Calculated properties

## ZnTe in F-43m, Mn on Zn's site, in its lowest form at each charge
DD-r2SCAN results
remark: not checked against measurements
diagonal component of the isotropic elastic dipole tensor, P11 = P22 = P33 (charge state 0, positive for lattice expansion): 2.3 eV